First-principles data

When SrZn2P2 in I4/mmm, tetragonal is calculated with HISS, the CBM effective mass is 0.27 mₑ. When MgI2 in R-3m, rhombohedral is calculated with r²SCAN+D3(BJ), the CBM effective mass is 0.59 mₑ. We ran vdW-DF-cx on K2Li2SnTe4 in Fmm2, orthorhombic and found that its CBM effective mass is 0.42 mₑ. We ran r²SCAN+rVV10 on NiV2F12 in P-1, triclinic (remark: doubtful) and found that its CBM effective mass is 6.67 mₑ. When Sr3PbCu2O6 in C2, monoclinic is calculated with r2SCAN (remark: doubtful), the CBM effective mass is 1.62 mₑ. When PbBiPO5 in P-1, triclinic is calculated with r2SCAN, the CBM effective mass is 0.69 mₑ. When Sr8Bi3SbO2 in Amm2, orthorhombic is calculated with PBEsol, the CBM effective mass is 0.19 mₑ. When Ba6PtS5 in C2/m, monoclinic is calculated with SCAN+rVV10 (remark: doubtful), the CBM effective mass is 1.27 mₑ. When an atomically thin sheet of GaS2 in P-1, triclinic (2 ML) is calculated with HISS, the CBM effective mass is 0.35 mₑ. When YInV2O8 in I-4m2 is calculated with PBEsol, the CBM effective mass is 1.69 mₑ. When Ca2Ge3O8 in C2/m, monoclinic is calculated with HISS, the CBM effective mass is 0.40 mₑ. We ran TM on BaSr5N3H3 in P31m and found that its CBM effective mass is 0.71 mₑ. When BaCa4Te3Se2 in Cm is calculated with r2SCAN (remark: doubtful), the CBM effective mass is 0.39 mₑ. When a sheet of InPbClI2 in Cmcm (3 layers) is calculated with r²SCAN+rVV10, the CBM effective mass is 0.45 mₑ. When Ga3TeSeS in Cm, monoclinic is calculated with LDA, the CBM effective mass is 0.13 mₑ. We ran PBEsol+D3(BJ) on Zn2AlNO2 in Cmc21 and found that its CBM effective mass is 0.24 mₑ.